Simulation summary

crystal	space group	case	method	remark	E_f [eV]
Pb₃Mg₂S₃Se₂	Cm	V_S× defect (site 1 of 3), 30-atom cell, from the pure elements	PET-OMat-S (machine-learned potential)	-	2.54
Ru₂Ti₅C₃	R3̄m	V_Ru× defect, 40-atom cell, from the pure elements	SevenNet-0 (machine-learned potential)	-	1.91
SnPd₄Sc₂Mg	R3̄m	V_Pd× defect (next to 3 Mg, 6 Pd, 4 Sc and 1 Sn), 32-atom cell, from the pure elements	GAM	doubtful: it includes the strain energy of another functional's geometry	2.64
TiNb2Ru6Al3	I4/mmm	neutral Ru vacancy (next to 4 Al, 2 Nb and 2 Ti), 24-atom cell, from the pure elements	HSE06	doubtful: it includes the strain energy of another functional's geometry	2.89
ordered In₀.₅Ga₀.₅P	R3m	P_In× defect (site 1 of 4), 48-atom cell, from the pure elements	MACE-MPA-0 (machine-learned potential)	-	1.55
In6P2AsSb3	Pm	neutral Sb-on-In antisite (site 1 of 6), 24-atom cell, from the pure elements	r2SCAN	-	1.71
Ta4W3Mo4	C2/m	neutral W vacancy (next to 4 Mo, 2 Ta and 2 W), 44-atom cell, from the pure elements	rev-vdW-DF2	doubtful: it includes the strain energy of another functional's geometry	4.15
Pt₄Y₂Ge₃Si	P4̄m2	Hᵢ× defect, 30-atom cell, from the pure elements	r2SCAN	-	0.36
Al₈Ni₃	C2/m	V_Ni× defect (next to 12 Al), 33-atom cell, Al-rich	HSE06	doubtful: it includes the strain energy of another functional's geometry	0.43
AlLa₅Se₈	I4̄	V_La× defect (site 2 of 2), 28-atom cell, from the pure elements	SevenNet-0 (machine-learned potential)	-	2.34
Al₅PdRh₄	P4/mmm	Pd_Rh× defect (site 2 of 2), 40-atom cell, from the pure elements	r2SCAN	-	0.72
Ga₅N₂As₃	C2	V_N× defect, 30-atom cell, from the pure elements	LDA	doubtful: it includes the strain energy of another functional's geometry	2.79
ordered W₀.₆₂₅Mo₀.₃₇₅	P4/mmm	V_Mo× defect (site 2 of 2), 32-atom cell, Mo-rich	PET-OMat-S (machine-learned potential)	-	3.49
Al₄Ni₂CoRu	P4/mmm	Ni_Co× defect, 32-atom cell, from the pure elements	r2SCAN+rVV10	doubtful: it includes the strain energy of another functional's geometry	-0.06
Al2BP3	Cm	neutral Al-on-P antisite (site 2 of 6), 72-atom cell, from the pure elements	r2SCAN	-	2.93
ZnCdSeTe	I2₁2₁2₁	V_Te× defect (site 2 of 2), 32-atom cell, from the pure elements	SCAN+rVV10	doubtful: it includes the strain energy of another functional's geometry	2.90